formula; case; functional; remark; principal value of A(⁴⁷Ti) with the smallest magnitude [MHz]; intermediate-magnitude principal value of the ⁴⁷Ti hyperfine tensor [MHz]; principal value of A(⁴⁷Ti) with the largest magnitude [MHz]; core contribution to A_iso(⁴⁷Ti) [MHz]
ferroelectric orthorhombic HfO2; scandium–titanium complex (Sc_Hf–Ti_Hf), charge 0, spin 1/2, about C1 symmetry, nucleus: Ti with 7 O at 1.98 to 2.28 Å, part of the defect, 2.03 Å from the atom with the most spin; hybrid DFT (HSE06); "transition-metal guests' couplings missed their lab check; a lower, rearranged state exists; much of the isotropic part may be the PAW potential's error; the electron may be partly the host's own; the orbital term is left out, and may be large"; 3.79; 4.25; 4.55; -1.78